| crystal | system | functional | d_max(C-Si) within the adsorbate [Å] | Si–H bond length in the adsorbate [Å] |
|---|---|---|---|---|
| SiH(CH3)3 adsorbate on Ir(111) with a preadsorbed Me-amd density of 2.5 nm⁻² | 1.61 nm² cell, Me-amd: N,N'-dimethylacetamidinate | rev-vdW-DF2 | 1.89 | 1.51 |